Calculated properties

thermal ALD of Ir on Ir(100) using CpIr(1,3-butadiene) and HCOOH, doses: 10 Pa for 2 s then 100 Pa for 10 s, with 5 s purges / a mean-field microkinetic model on rev-vdW-DF2 (worse than guessing on published processes) (remark: this model missed its lab check; the model has no sink for the precursor's carbon, so any that stays limits growth; self-limited growth, with solid C favoured; the cycles swing, perhaps falsely, and their mean is taken) / net Ir growth per cycle (300 °C) 0.52 atoms/nm²